Simulation summary

CoPdNi2 (space group I-4m2), (100) surface, 5.4 Å film by HSE06 hybrid DFT -> work function 4.28 eV
(100) AgCuZn₂ surface (space group I4̄m2), 7.4 Å thick film by GGA-PBEsol (remark: doubtful) -> work function 4.36 eV
(0001) Pd₂SnSe₃ surface (space group P3̄m1), 5.0 Å thick film by HISS -> work function 4.23 eV
(110) Ta₃W₂Ru surface (space group P4/mmm), 6.8 Å thick film by r2SCAN meta-GGA -> work function 4.75 eV
Ta2W3Mo2 (space group R-3m), (10-11) surface, 11.4 Å film by GGA-PBEsol -> work function 3.96 eV
Al8Si (space group I4/mmm), (101) surface, 3.6 Å film by r²SCAN+rVV10 -> work function 4.55 eV
TaCoNi2, (100) film, about 7 Å thick, with Mn for the outermost Co by r2SCAN meta-GGA -> work function 4.49 eV
(112̄0) CaScB₄ surface (space group P6/mmm), 9.5 Å thick film by r2SCAN meta-GGA -> work function 3.04 eV
(100) BaScAu surface (space group P4/nmm), 7.2 Å thick film by HSE12s+SOC -> work function 2.50 eV
(010) RhPtGe₂ surface (space group Pmn2₁), 11.1 Å thick film by rev-vdW-DF2 -> work function 4.86 eV
(100) MnFe₃ surface (space group I4/mmm), 3.4 Å thick film by r2SCAN meta-GGA -> work function 4.49 eV
(112̄0) SrAuP surface (space group P6̄m2), 10.6 Å thick film by r²SCAN+rVV10 -> work function 3.52 eV
(110) MgLa₂Zn surface (space group Fm3̄m), 5.4 Å thick film by HSE06 hybrid DFT -> work function 3.14 eV
BaPdSn3, (100) film, about 10 Å thick, with Pt for the outermost Pd by r2SCAN meta-GGA -> work function 3.84 eV
MgPtCuIn (space group F-43m), (110) surface, 11.2 Å film by HSE06 hybrid DFT -> work function 4.19 eV
Fe5Ir (space group P4/mmm), (101) surface, 10.7 Å film by HISS -> work function 3.94 eV